First-principles data

the gas-phase reaction MeCpH → MeCp + H (MeCpH: 1-methylcyclopentadiene) was studied in ωB97M(2)//PBE0-D3(BJ), where its reaction enthalpy at 298 K equals 338.8 kJ/mol. Within CCSD(T)//PBE0-D3(BJ), the gas-phase reaction WO2Cl2 + H2O → WO2Cl(OH) + HCl (remark: not checked against measurements) is found to have a reaction enthalpy at 298 K of 16.5 kJ/mol. the gas-phase reaction Si(CH₃)₄ + HCl → SiCl(CH₃)₃ + CH₄ was studied in PW6B95-D3(BJ)//ωB97X-D3(BJ), where its reaction enthalpy at 298 K equals -117.9 kJ/mol. the gas-phase reaction Ta((CH3)3CN)(N(CH3)2)3 → Ta(N(CH3)2)3 + (CH3)3CN was studied in CCSD(T)//PBE0-D3(BJ) (remark: not checked against measurements; a species has a lower, rearranged form), where its reaction enthalpy at 298 K equals 601.4 kJ/mol. the gas-phase reaction TaBr5 + HF → TaFBr4 + HBr was studied in r2SCAN-D4//PBE0-D3(BJ), where its reaction enthalpy at 298 K equals -38.4 kJ/mol. the gas-phase reaction BiH2(iBu) → BiH3 + Me2C=CH2 was studied in PBE0-D3(BJ) (remark: not checked against measurements), where its reaction enthalpy at 298 K equals 87.3 kJ/mol and its reaction entropy at 298 K and 1 bar equals 148 J/(mol K). Within PBE0-D3(BJ), the gas-phase reaction HfCl3(NEt2) → HfHCl3 + EtN=CHMe (remark: not checked against measurements) is found to have a reaction enthalpy at 298 K of 218.5 kJ/mol and a reaction entropy at 298 K and 1 bar of 177 J/(mol K). the bimolecular gas-phase abstraction step CH₃ + NiCl₂ → CH₃Cl + NiCl was studied in ωB97M-V//ωB97X-D3(BJ) (remark: this method missed its lab check on transition metals' reaction enthalpies), where its reaction enthalpy at 298 K equals -8.0 kJ/mol, its Gibbs energy of reaction at 100 °C and 1 bar equals -7.1 kJ/mol, its Gibbs energy of reaction at 200 °C and 1 bar equals -6.9 kJ/mol, its Gibbs energy of reaction at 300 °C and 1 bar equals -6.5 kJ/mol and its Gibbs energy of reaction at 400 °C and 1 bar equals -6.0 kJ/mol. the gas-phase reaction ZnCl₂ + CH₃OH → Zn(CH₃O)Cl + HCl was studied in PW6B95-D3(BJ)//ωB97X-D3(BJ), where its reaction enthalpy at 298 K equals 95.6 kJ/mol. Within CCSD(T)//ωB97X-D3(BJ), Rh(CH₂CHCH₂)(CO)₂ + BH₃ → RhH(CO)₂ + BH₂CH₂CHCH₂ (gas-phase ligand exchange) (remark: not checked against measurements) is found to have a reaction enthalpy at 298 K of 108.6 kJ/mol. the gas-phase protolysis Co(CH2CHCH2)(CO)3 + HCOOH → Co(HCOO)(CO)3 + CH3CHCH2 was studied in PW6B95-D3(BJ)//ωB97X-D3(BJ) (remark: the same calculation in ωB97M-V missed its lab check on transition metals' reaction enthalpies), where its reaction enthalpy at 298 K equals -38.2 kJ/mol. Within r2SCAN-D4//ωB97X-D3(BJ), the gas-phase oxidative addition Cu(hfac) + H2 → CuH2(hfac) (hfac: hexafluoroacetylacetonate) (remark: the same calculation in ωB97M-V missed its lab check on transition metals' reaction enthalpies; a species has a lower, rearranged form; a species is a high-lying triplet, not what would really form) is found to have a reaction enthalpy at 298 K of 197.7 kJ/mol. Within ωB97M-V//ωB97X-D3(BJ), the gas-phase protolysis Rh(cod)Cp + N2H4 → Rh(NH2NH)(cod) + CpH (cod: 1,5-cyclooctadiene) (remark: this method missed its lab check on transition metals' reaction enthalpies) is found to have a reaction enthalpy at 298 K of 131.7 kJ/mol, a Gibbs energy of reaction at 100 °C and 1 bar of 127.6 kJ/mol, a Gibbs energy of reaction at 200 °C and 1 bar of 126.2 kJ/mol, a Gibbs energy of reaction at 300 °C and 1 bar of 124.9 kJ/mol and a Gibbs energy of reaction at 400 °C and 1 bar of 123.4 kJ/mol. the gas-phase reaction AlH2(Me-amd) → AlH2 + Me-amd (Me-amd: N,N'-dimethylacetamidinate) was studied in CCSD(T)//PBE0-D3(BJ) (remark: not checked against measurements; the program warned about an electronic state), where its reaction enthalpy at 298 K equals 519.7 kJ/mol. the gas-phase reaction Ir(acac)(cod) → Ir(cyclo[CH2CH2CHCHCH2CHCHCH])(acac) + H (acac: acetylacetonate, cod: 1,5-cyclooctadiene) was studied in ωB97M(2)//PBE0-D3(BJ) (remark: not checked against measurements), where its reaction enthalpy at 298 K equals 382.6 kJ/mol. the gas-phase oxidative addition Co(CO)3 + HCl → CoHCl(CO)3 was studied in PW6B95-D3(BJ)//ωB97X-D3(BJ) (remark: the same calculation in ωB97M-V missed its lab check on transition metals' reaction enthalpies; the path may end in a higher isomer of the product), where its reaction enthalpy at 298 K equals -56.4 kJ/mol. Within optB88-vdW//PBE0-D3(BJ), the gas-phase reaction Mo((CH3)3CN)2Cl2 → Mo((CH3)3CN)2Cl + Cl (remark: not checked against measurements) is found to have a reaction enthalpy at 298 K of 422.5 kJ/mol. Within ωB97M-V//ωB97X-D3(BJ), the gas-phase oxidative addition Ir(MeCp) + HI → IrH(MeCp)I (remark: this method missed its lab check on transition metals' reaction enthalpies; strong spin-orbit coupling is left out) is found to have a reaction enthalpy at 298 K of -376.0 kJ/mol, a Gibbs energy of reaction at 100 °C and 1 bar of -315.4 kJ/mol, a Gibbs energy of reaction at 200 °C and 1 bar of -298.7 kJ/mol, a Gibbs energy of reaction at 300 °C and 1 bar of -281.9 kJ/mol and a Gibbs energy of reaction at 400 °C and 1 bar of -265.2 kJ/mol. the gas-phase reaction CH3CHCHN(CH3)CH3 → CH3CHCHNCH3 + CH3 was studied in rev-vdW-DF2//PBE0-D3(BJ), where its reaction enthalpy at 298 K equals 268.2 kJ/mol. Within PW6B95-D3(BJ)//ωB97X-D3(BJ), the gas-phase oxidative addition Rh(C2H4)Cp + NH3 → RhH(C2H4)(NH2)Cp (remark: the same calculation in ωB97M-V missed its lab check on transition metals' reaction enthalpies) is found to have a reaction enthalpy at 298 K of 1.6 kJ/mol. Within ωB97M-V//PBE0-D3(BJ), the gas-phase reaction TaF5 + SiH4 → TaHF4 + SiH3F (remark: not checked against measurements) is found to have a reaction enthalpy at 298 K of 47.7 kJ/mol, a Gibbs energy of reaction at 298 K and 1 bar of 41 kJ/mol, a Gibbs energy of reaction at 500 K and 1 bar of 35 kJ/mol and a Gibbs energy of reaction at 700 K and 1 bar of 31 kJ/mol. the gas-phase reaction CHCCHCCCHCHO → CHCCHCCCH + HCO was studied in PBE0-D3(BJ) (remark: not checked against measurements), where its reaction enthalpy at 298 K equals 339.2 kJ/mol and its reaction entropy at 298 K and 1 bar equals 192 J/(mol K). Within PBE0-D3(BJ), the gas-phase reaction Ge(OMe)2 → GeH(OMe) + HCHO (remark: not checked against measurements) is found to have a reaction enthalpy at 298 K of 198.5 kJ/mol and a reaction entropy at 298 K and 1 bar of 147 J/(mol K). the gas-phase protolysis TiF4 + HN(CH3)2 → Ti(N(CH3)2)F3 + HF was studied in r2SCAN-D4//ωB97X-D3(BJ) (remark: the same calculation in ωB97M-V missed its lab check on transition metals' reaction enthalpies), where its reaction enthalpy at 298 K equals 73.4 kJ/mol. the gas-phase ligand exchange TaF5 + SiH2I2 → TaF4I + SiH2FI was studied in ωB97M-V//ωB97X-D3(BJ) (remark: not checked against measurements), where its reaction enthalpy at 298 K equals -4.1 kJ/mol, its Gibbs energy of reaction at 100 °C and 1 bar equals -9.0 kJ/mol, its Gibbs energy of reaction at 200 °C and 1 bar equals -10.3 kJ/mol, its Gibbs energy of reaction at 300 °C and 1 bar equals -11.5 kJ/mol and its Gibbs energy of reaction at 400 °C and 1 bar equals -12.7 kJ/mol. the gas-phase reaction WO2Cl2 → WO2Cl + Cl was studied in ωB97M(2)//PBE0-D3(BJ), where its reaction enthalpy at 298 K equals 447.8 kJ/mol. Within r2SCAN-D4//ωB97X-D3(BJ), the gas-phase reaction Si(CH3)3(N(CH3)2) + Si(OH)(NH2)3 → Si(CH3)3(OSi(NH2)3) + HN(CH3)2 (second reactant: a molecular model of a silanol on nitride; surface modeled: silicon nitride) (remark: not checked against measurements) is found to have a reaction enthalpy at 298 K of -71.6 kJ/mol. the gas-phase reaction AlMe2(NEt2) → AlHMe2 + EtN=CHMe was studied in PBE0-D3(BJ) (remark: not checked against measurements), where its reaction enthalpy at 298 K equals 171.1 kJ/mol and its reaction entropy at 298 K and 1 bar equals 183 J/(mol K). the gas-phase protolysis RhCp(CO)2 + HI → RhI(CO)2 + CpH was studied in ωB97M-V//ωB97X-D3(BJ) (remark: this method missed its lab check on transition metals' reaction enthalpies), where its reaction enthalpy at 298 K equals 70.1 kJ/mol, its Gibbs energy of reaction at 100 °C and 1 bar equals 58.1 kJ/mol, its Gibbs energy of reaction at 200 °C and 1 bar equals 55.0 kJ/mol, its Gibbs energy of reaction at 300 °C and 1 bar equals 52.1 kJ/mol and its Gibbs energy of reaction at 400 °C and 1 bar equals 49.3 kJ/mol. the gas-phase reaction TiBr3 → TiBr2 + Br was studied in r2SCAN-D4//PBE0-D3(BJ) (remark: not checked against measurements), where its reaction enthalpy at 298 K equals 386.3 kJ/mol. Within PBE0-D3(BJ), the gas-phase reaction MoOCl4 → MoCl4 + O (remark: not checked against measurements) is found to have a reaction enthalpy at 298 K of 435.4 kJ/mol and a reaction entropy at 298 K and 1 bar of 154 J/(mol K). Within r2SCAN-D4//PBE0-D3(BJ), the gas-phase reaction CH3NHCHCH2 → CH3NCHCH2 + H (remark: not checked against measurements) is found to have a reaction enthalpy at 298 K of 336.0 kJ/mol.